*Mo(CH₂CHCH₂) + *O → *Mo(CH₂CCH₂) + *OH on Mo(321) by optB88-vdW//rev-vdW-DF2 (remark: the same calculation in rev-vdW-DF2 missed its lab check) → activation energy relative to the separately adsorbed reactants 1.59 eV